Computed values

Q: What does r2SCAN ΔSCF on r2SCAN+rVV10 geometries give for an S atom (bonded to H and C, and to Ta of the surface) of intact adsorbed BuSH on distorted cubic TaN(100) without adsorbates (coverage 0.65 per nm²) (remark: its lab check passed, but had no case like this; the thin slab distorts; the surface is metastable, as it has a lower form; the slab is probably too thin, so it may be 0.4 eV off)?
A: The S 2p3/2 binding energy (referenced to the Fermi level, calibrated to one measured line) is 164.49 eV.

Task: estimate the r2SCAN ΔSCF on r2SCAN+rVV10 geometries result for an S atom (in F2S, which has no bond to the surface; bonded to 2 F) of reacted SF4 (split into F2S (with no bond to the surface) and 2 × F (on Si)) on Si(100)-(2×1), with one Cl on each dimer atom (coverage 0.85 per nm²) (remark: its lab check passed, but had no case like this; other products may be lower; less sure, as electrons probably drifted into a level that the hole pulls down).
Answer: S 2p3/2 core ionization energy (relative to the vacuum level of the surface with no adsorbate, calibrated using one experimental peak) 171.57 eV

Q: What does RPBE ΔSCF on r2SCAN+rVV10 geometries give for an S atom (bonded to Ti of the surface) of adsorbed atomic S on clean TiN(100) (coverage 0.86 per nm²) (remark: its lab check passed, but had no case like this; a bond of the surface opens)?
A: The S 2p3/2 binding energy (referenced to the Fermi level, calibrated to one measured line) is 159.98 eV.

Task: estimate the HSE06 ΔSCF on r2SCAN+rVV10 geometries result for an S atom (in SH; bonded to H, and to Ge of the surface) of the adsorbed product of the step H2S → SH* + H* (H2S dissociates at a bond to H) on bare Ge(100), with buckled dimers (p(2×2)) (coverage 0.78 per nm²) (remark: its lab check passed, but had no case like this; the product may have lower forms).
Answer: S 2p3/2 core ionization energy (relative to the vacuum level of the surface with no adsorbate, calibrated using one experimental peak) 166.73 eV

Q: What does PBEsol ΔSCF on r2SCAN+rVV10 geometries give for an S atom (bonded to 3 O and C) of intact adsorbed MeSO3H on hydroxylated m-ZrO2(-111) at a bridging OH coverage of 4.5 nm⁻² (coverage 0.75 per nm²) (remark: its lab check passed, but had no case like this; at best metastable, as a reacted form is lower; a bond of the surface opens)?
A: The S 2p3/2 core ionization energy (relative to the vacuum level of the surface with no adsorbate, calibrated using one experimental peak) is 173.20 eV.

Task: estimate the PBEsol ΔSCF on r2SCAN+rVV10 geometries result for an S atom (in C4H9S; bonded to C, and to 2 Si of the surface) of reacted BuSH (split into C4H9S (on Si) and H (on Si)) on clean (010) face of orthorhombic NiSi (Pnma, shortest axis b) (coverage 0.89 per nm²) (remark: its lab check passed, but had no case like this; the thin slab distorts; the surface is metastable, as it has a lower form; other products may be lower).
Answer: S 2p3/2 binding energy (referenced to the Fermi level, calibrated to one measured line) 162.79 eV

Q: What does PBEsol ΔSCF on r2SCAN+rVV10 geometries give for an S atom (in C8H21HfN2S; bonded to H and Hf; accepting an H bond from O) of the adsorbed product of the step O-Hf(NEt2)3* + H2S → O-Hf(NEt2)2(SH)* + HNEt2 (earlier: Hf(NEt2)4 binds at O-H and loses NEt2 as HNEt2) on SiO2(101) (α-cristobalite, single SiOH: 4.9 nm⁻²) (coverage 0.61 per nm²) (remark: its lab check passed, but had no case like this; the product may have lower forms)?
A: The S 2p3/2 core ionization energy (relative to the vacuum level of the surface with no adsorbate, calibrated using one experimental peak) is 167.47 eV.

Q: What does PBEsol ΔSCF on r2SCAN+rVV10 geometries give for an S atom (bonded to H and C, and to Cu of the surface) of intact adsorbed HexSH on adsorbate-free Cu (111) facet (coverage 0.67 per nm²) (remark: its lab check passed, but had no case like this)?
A: The S 2p3/2 binding energy (referenced to the Fermi level, calibrated to one measured line) is 163.53 eV.